Calculated properties

r²SCAN+rVV10 predicts that Au/Pt(111) (single adatom, 1.5% biaxial compression) (remark: not checked against measurements; the program warned about an electronic state) has a hopping barrier along the easiest diffusion direction of 0.184 eV. rev-vdW-DF2 predicts that a lone Bi atom adsorbed on H-covered Si(100)-2×1 (two H per dimer, one on each Si atom) (remark: the same calculation in r2SCAN+rVV10 missed its lab check on barriers) has a hopping barrier along the easiest diffusion direction of 1.705 eV. RPBE gives a Cu adatom on Os(0001) (remark: the same calculation in r2SCAN+rVV10 missed its lab check on barriers) a hopping barrier along the easiest diffusion direction of 0.133 eV. r²SCAN+rVV10 gives an isolated Au adatom on Ni(111) under 1.5% biaxial tensile strain (remark: not checked against measurements) a hopping barrier along the easiest diffusion direction of 0.111 eV. RPBE predicts that a single W adatom on Cu(111) with Ru in a quarter of its top layer (remark: not checked against measurements; the adatom is metastable, as it's lower once it enters or rearranges the surface; the slab's magnetism may be an artefact; the added element's arrangement is assumed) has a hopping barrier along the easiest diffusion direction of 0.567 eV and an exchange diffusion barrier with a surface atom of 0.826 eV. r²SCAN+rVV10 predicts that a single Ni adatom on bare ZrN(100) (remark: this method missed its lab check on barriers; the program warned about an electronic state) has a hopping barrier along the easiest diffusion direction of 0.802 eV. DFT (PBEsol) predicts that one Al adatom on a single-layer h-BN sheet (remark: the same calculation in r2SCAN+rVV10 missed its lab check on barriers) has a hopping barrier along the easiest diffusion direction of 0.053 eV. r²SCAN+rVV10 gives a lone sodium adatom on monolayer MoS2 (remark: this method missed its lab check on barriers; may depend on the cell and k-mesh) a hopping barrier along the easiest diffusion direction of 0.103 eV. HSE06//r²SCAN+rVV10 predicts that a single Sb adatom on clean AlN(10-10) (remark: the same calculation in r2SCAN+rVV10 missed its lab check on barriers) has a hopping barrier along the easiest diffusion direction of 0.728 eV. DFT (PBEsol) gives a single Al atom adsorbed on monolayer 1T-ZrS2 (remark: the same calculation in r2SCAN+rVV10 missed its lab check on barriers) a hopping barrier along the easiest diffusion direction of 0.300 eV. rev-vdW-DF2 gives a lone bismuth adatom on monolayer WSe2 (remark: the same calculation in r2SCAN+rVV10 missed its lab check on barriers; a closer site of lower spin may have been missed) a hopping barrier along the easiest diffusion direction of 0.023 eV. r²SCAN+rVV10 gives a Pb adatom on Ir(111) (remark: this method missed its lab check on barriers) a hopping barrier along the easiest diffusion direction of 0.094 eV. RPBE predicts that an isolated W adatom on Mo(110) whose top layer contains Ag at a fraction of 1/4 (remark: not checked against measurements; the adatom is metastable, as it's lower once it enters or rearranges the surface; the added element's arrangement is assumed) has a hopping barrier along the easiest diffusion direction of 1.445 eV and an exchange diffusion barrier with a surface atom of 1.410 eV. r²SCAN+rVV10 gives a single Sb atom adsorbed on clean WC(0001) with W as the outermost layer (remark: this method missed its lab check on barriers) a hopping barrier along the easiest diffusion direction of 0.469 eV. rev-vdW-DF2 gives a single Au adatom on a bare wurtzite ZnO (10-10) slab (remark: the same calculation in r2SCAN+rVV10 missed its lab check on barriers) a hopping barrier along the easiest diffusion direction of 0.185 eV and an activation energy for adatom hopping in the second easiest direction of 0.513 eV. r²SCAN+rVV10 gives a lone W adatom on an Ir-doped W(110) surface (1/4 of top-layer sites substituted) (remark: not checked against measurements; the added element's arrangement is assumed) a hopping barrier along the easiest diffusion direction of 1.587 eV and an exchange diffusion barrier with a surface atom of 1.988 eV. r²SCAN+rVV10 predicts that an In adatom on Mg(0001) (remark: this method missed its lab check on barriers) has a hopping barrier along the easiest diffusion direction of 0.017 eV. DFT (PBEsol) predicts that a single F adatom on monolayer MoTe2 (remark: the same calculation in r2SCAN+rVV10 missed its lab check on barriers) has a hopping barrier along the easiest diffusion direction of 0.145 eV. DFT (PBEsol) predicts that Co/Al(111) (single adatom, 1.5% biaxial compression) (remark: not checked against measurements; the adatom is metastable, as it's lower once it enters or rearranges the surface; functionals disagree on its spin) has a hopping barrier along the easiest diffusion direction of 0.056 eV. RPBE predicts that a Ti adatom on Rh(110) (remark: the same calculation in r2SCAN+rVV10 missed its lab check on barriers; the adatom is metastable, as it's lower once it enters or rearranges the surface) has a hopping barrier along the easiest diffusion direction of 0.067 eV, an activation energy for adatom hopping in the second easiest direction of 1.105 eV and an exchange diffusion barrier with a surface atom of 0.230 eV. rev-vdW-DF2 gives a single B atom adsorbed on clean TiN(111) with Ti as the outermost layer (remark: the same calculation in r2SCAN+rVV10 missed its lab check on barriers; the program warned about an electronic state) a hopping barrier along the easiest diffusion direction of 0.791 eV. DFT (PBEsol) predicts that a Sb adatom on Ta(110) (remark: the same calculation in r2SCAN+rVV10 missed its lab check on barriers) has a hopping barrier along the easiest diffusion direction of 0.467 eV. DFT (PBEsol) gives a Ge adatom on Ti(0001) (remark: the same calculation in r2SCAN+rVV10 missed its lab check on barriers; the program warned about an electronic state) a hopping barrier along the easiest diffusion direction of 0.043 eV. DFT (PBEsol) gives an isolated Ru adatom on Au(111) under 1.5% biaxial tensile strain (remark: not checked against measurements) a hopping barrier along the easiest diffusion direction of 0.110 eV and an exchange diffusion barrier with a surface atom of 0.662 eV. rev-vdW-DF2 predicts that a single Sn atom adsorbed on monolayer 1T-SnS2 (remark: the same calculation in r2SCAN+rVV10 missed its lab check on barriers) has a hopping barrier along the easiest diffusion direction of 0.322 eV. r²SCAN+rVV10 gives a single Zn adatom on monolayer 1T-HfS2 (remark: this method missed its lab check on barriers) a hopping barrier along the easiest diffusion direction of 0.041 eV. RPBE predicts that a single Pt adatom on clean TiC(100) (remark: the same calculation in r2SCAN+rVV10 missed its lab check on barriers) has a hopping barrier along the easiest diffusion direction of 0.411 eV. HSE06//r²SCAN+rVV10 gives one osmium atom adsorbed on the bare (0001) face of β-phase Si3N4 (remark: the same calculation in r2SCAN+rVV10 missed its lab check on barriers; the surface is metastable, as it has a lower form) a hopping barrier along the easiest diffusion direction of 2.866 eV. RPBE predicts that an In adatom on Pd(111) (remark: the same calculation in r2SCAN+rVV10 missed its lab check on barriers; the slab's magnetism may be an artefact) has a hopping barrier along the easiest diffusion direction of 0.084 eV. rev-vdW-DF2 predicts that a lone zirconium adatom on monolayer WS2 (remark: the same calculation in r2SCAN+rVV10 missed its lab check on barriers; a closer site of lower spin may have been missed; the adatom is metastable, as it's lower once it enters or rearranges the surface) has a hopping barrier along the easiest diffusion direction of 0.588 eV. r²SCAN+rVV10 gives a single H atom adsorbed on monolayer 1T-HfSe2 (remark: this method missed its lab check on barriers; may depend on the cell and k-mesh) a hopping barrier along the easiest diffusion direction of 0.252 eV. rev-vdW-DF2 predicts that a single Al adatom on clean TaC(100) (remark: the same calculation in r2SCAN+rVV10 missed its lab check on barriers) has a hopping barrier along the easiest diffusion direction of 0.378 eV.